Simulation summary

* TiAl3 [I4/mmm], I trapped at a vacancy of Ti, I next to 3 Ti and 9 Al, one Al atom moved from its own site to a site of Ti: PBEsol on rescaled r²SCAN geometries (remark: not checked against measurements; the lowest interstitial has a host atom off its site, which may take a high barrier to reach; a lower, broken-up form of the interstitial isn't counted) interstitial I–vacancy binding energy without zero-point correction (positive = attractive) 3.26 eV, zero-point-corrected vacancy binding energy E_bind of interstitial I (ZPE from r2SCAN, positive when binding is favorable) 3.26 eV